{"formula": "triclinic C18H15ClF3NO", "sg": "P1", "xc": "DD-RSH-CAM", "calculated VBM–CBM gap [eV]": 6.39}
{"formula": "orthorhombic zinc silicon nitride", "sg": "Pna2_1", "case": "+5.4% [100]/[010] shear strain", "xc": "vdW-DF-cx", "calculated VBM–CBM gap [eV]": 3.49}